Computed values

With DFT-HSE06, we obtain for Au5In (P4/mmm) an energy of formation of -0.05 eV per atom.
Calculations on NbIr3 (R-3m) with DFT-PBEsol yield a transverse speed of sound in a polycrystal of 3.462 km/s and an elastic Debye temperature of 466.9 K.